amorphous InGaZnO4 of low density (5.53 g/cm³), In atom (neighbours O at 2.06, 2.15, 2.15, 2.38 and 2.40 Å; nearest metal Ga at 3.01 Å; 1.93 Å from the defect) with the most spin in its sphere at an O vacancy (charge +1; the missing O was bonded to 2 In and 1 Ga; nearest metals Ga at 1.3 Å, In at 1.9 Å, In at 2.7 Å, Ga at 3.3 Å and Zn at 3.6 Å) by LAK on r²SCAN geometries (remark: a learned potential made the glass; this form is never the stable one in HSE06) → s contribution to the local spin moment in the PAW sphere 0.064 electrons, p component of the local spin magnetization in the PAW sphere 0.064 electrons, local d spin magnetization in the PAW sphere 0.012 electrons